ZnHfN2 in I-42d, no. 122 was studied in PET-OMat-S (machine-learned potential), where its shear modulus (Hill average) equals 46.55 GPa, its Young's modulus (Hill average) equals 125.5 GPa, its energy relative to the P3m1 structure equals 78.34 meV/atom, its Poisson's ratio (Hill average) equals 0.347, its longitudinal speed of sound in a polycrystal equals 4.926 km/s and its transverse speed of sound in a polycrystal equals 2.382 km/s.

Be2PN3 in Cmc21 was studied in PET-OMAD-S (machine-learned potential), where its shear modulus (Hill average) equals 174.9 GPa, its Young's modulus (Hill average) equals 414.8 GPa, its highest zone-centre vibration of the computed cell equals 1015 cm⁻¹, its Poisson's ratio (Hill average) equals 0.186, its longitudinal speed of sound in a polycrystal equals 11.85 km/s and its transverse speed of sound in a polycrystal equals 7.362 km/s.